When a silver-on-mercury substitution (Ag(Hg)) (site 2 of 2) in orthorhombic beryllium mercury telluride (BeHg3Te4) in Amm2 (1 of 12 replaced) is calculated with LDA (remark: doubtful: the k-points may have missed a band edge, or a crossing of bands), the theoretical maximum bandgap in the neighbourhood of the Fermi energy is 0.218 eV.
When a nitrogen-on-sulfur substitution (N(S)) in orthorhombic Ag1 S1 Sb1 in Pnma (1 of 8 replaced) is calculated with HSE06, the theoretical maximum bandgap in the neighbourhood of the Fermi energy is 0.428 eV and the theoretical energy gap between occupied and unoccupied states is 0.000 eV.